compound, system, functional, remark, harmonic wavenumber (intensity-weighted mean) [cm-1]
(0001) face of beta-Si₃N₄ carrying 6.0 NH₂ sites and 6.0 NH sites per nm², "band of the rock of CH3 bonded to N (the highest in wavenumber of 4 such; 2 modes per cell) at the reacting site after the step N-H* + HfCp(NMe2)3 → N-Hf(C5H5)(NMe2)2* + HNMe2, lateral cell size 1.5 nm²", r2SCAN+rVV10, such values missed their lab check in r2SCAN+rVV10; the product may have lower forms, 1265